* tetragonal Mg2CoH5 in P4/nmm, no. 129, conduction electrons: r2SCAN+SOC (remark: The undoped crystal's own electrons and holes change the coefficient by 10 μV/K or more up to 10¹⁹ per cm³ at 600 K and up to 10²⁰ at 900 K, and the second set's often at heavier doping and lower temperature too. Those values hang on the gap, and on giving electrons and holes the same relaxation time. r2SCAN usually makes a gap too narrow. HSE06 gives these bands a gap of 1.32 eV) largest ratio of power factor to scattering time at room temperature 7.8 ×10¹⁰ W/(m K² s), largest ratio of power factor to scattering time at 600 K 21 ×10¹⁰ W/(m K² s), largest ratio of power factor to scattering time at 900 K 38 ×10¹⁰ W/(m K² s)
* demicheleite-(I) (BiSI), T = 600 K: r2SCAN+rVV10 lattice thermal conductivity 0.60 W/mK, lattice thermal conductivity κl in the absence of isotopic disorder 0.60 W/mK, lattice thermal conductivity κL for 100 nm grains 0.54 W/mK, phonon thermal diffusivity 0.45 mm²/s, constant-volume heat capacity 1.33 MJ/(m³ K), mode-heat-capacity-weighted average anharmonic linewidth as a percentage of frequency 5.0
* trigonal SrMoSbO6 in P-31c, no. 163: r2SCAN+U specific isochoric heat capacity cv at T = 298 K 0.425 J/(g K)
* monoclinic Sc2Ti2N3 in C2/m, no. 12: r2SCAN meta-GGA highest phonon energy ħω_max 77 meV
* trigonal Ba3ZnNb2O9 in P-3m1, no. 164: r2SCAN meta-GGA root-mean-square displacement of barium along the c axis at 298 K 0.078 Å, root-mean-square displacement of barium perpendicular to the c axis at 298 K 0.079 Å, root-mean-square displacement of zinc along the c axis at 298 K 0.080 Å, root-mean-square displacement of zinc perpendicular to the c axis at 298 K 0.080 Å, root-mean-square displacement of niobium along the c axis at 298 K 0.055 Å, root-mean-square displacement of niobium perpendicular to the c axis at 298 K 0.059 Å
* tetragonal BiMnIrO6 in P42nm, no. 102, T = 600 K: r2SCAN+U median MFP of heat-carrying phonons 5.2 nm, median vg of heat-carrying phonons 2.3 km/s, median phonon scattering time for heat-carrying modes 2.4 ps
* rhombohedral InGaAsP in R3m, no. 160: r2SCAN+SOC (remark: The undoped crystal's own electrons and holes change the coefficient by 10 μV/K or more up to 10¹⁸ per cm³ at 600 K and up to 10¹⁹ at 900 K, and the second set's often at heavier doping and lower temperature too. Those values, of which some even have their sign reversed, hang on the gap, and on giving electrons and holes the same relaxation time. r2SCAN usually makes a gap too narrow. HSE06 gives these bands a gap of 0.61 eV) intrinsic a-axis conductivity normalised by the relaxation time τ at room temperature 0.0045 ×10¹⁸ per Ω m s, intrinsic a-axis conductivity normalised by the relaxation time τ at 600 K 0.18 ×10¹⁸ per Ω m s, intrinsic a-axis conductivity normalised by the relaxation time τ at 900 K 0.81 ×10¹⁸ per Ω m s, undoped electrical conductivity over relaxation time along the c axis at room temperature 0.0020 ×10¹⁸ per Ω m s, undoped electrical conductivity over relaxation time along the c axis at 600 K 0.079 ×10¹⁸ per Ω m s, undoped electrical conductivity over relaxation time along the c axis at 900 K 0.32 ×10¹⁸ per Ω m s
* hexagonal BaSrAs2 in P-62m, no. 189: HSE06+SOC intrinsic a-axis conductivity normalised by the relaxation time τ at 600 K 0.00064 ×10¹⁸ per Ω m s, intrinsic a-axis conductivity normalised by the relaxation time τ at 900 K 0.016 ×10¹⁸ per Ω m s, undoped electrical conductivity over relaxation time along the c axis at 600 K 0.0039 ×10¹⁸ per Ω m s, undoped electrical conductivity over relaxation time along the c axis at 900 K 0.12 ×10¹⁸ per Ω m s
* double perovskite Sr2AlTaO6 in Fm-3m, at 300 K: r2SCAN meta-GGA lattice thermal conductivity 9.0 W/mK, lattice thermal conductivity κl in the absence of isotopic disorder 9.0 W/mK, lattice thermal conductivity κL for 100 nm grains 7.5 W/mK, phonon thermal diffusivity 3.3 mm²/s, constant-volume heat capacity 2.71 MJ/(m³ K), mode-heat-capacity-weighted average anharmonic linewidth as a percentage of frequency 1.9
* monoclinic K2Ag4S3 in C2/m, no. 12: r2SCAN+SOC (remark: The undoped crystal's own electrons and holes change the coefficient by 10 μV/K or more up to 10¹⁹ per cm³ at 600 K and up to 10¹⁹ at 900 K, and the second set's often at heavier doping and lower temperature too. Those values hang on the gap, and on giving electrons and holes the same relaxation time. r2SCAN usually makes a gap too narrow. HSE06 gives these bands a gap of 0.88 eV) Seebeck coeff. (intrinsic, 3rd most conductive direction, 300 K) -589 μV K⁻¹, Seebeck coeff. (intrinsic, 3rd most conductive direction, 600 K) -378 μV K⁻¹, Seebeck coeff. (intrinsic, 3rd most conductive direction, 900 K) -297 μV K⁻¹
* monoclinic MnAsS4 in C2/m, no. 12, T = 300 K: r2SCAN+rVV10 median group velocity vg of the heat carriers in the most thermally resistive direction 1.7 km/s, median lifetime of phonons carrying heat along the worst-conducting direction 62 ps
* cubic K3Sb in Fm-3m: r2SCAN+rVV10 and r2SCAN Fröhlich coupling constant α for electrons 1.31, Eb (electron polaron) 18 meV, conduction-band polaron mass 0.21 mₑ, Fröhlich polaron coupling constant for holes 6.64, mean longitudinal optical phonon energy 14 meV